Crystal & System & Theory & Remark & Vibrational frequency in the harmonic approximation [1/cm] \\
\hline
OH-terminated α-cristobalite SiO2(101) with 4.9 single Si-OH groups per nm² & band of the Si-O stretch of OH bonded to Si and Zn (one mode per cell) at the reacting site before the step Zn-O-H* + HfCl4 → Zn-O-HfCl3* + HCl (earlier: ZnMe2 binds at O-H and loses Me as CH4, then H2O replaces the grafted group's Me with OH, releasing CH4), lateral cell size 1.6 nm² & DFT-PBEsol & such values missed their lab check in r2SCAN+rVV10 & 841 \\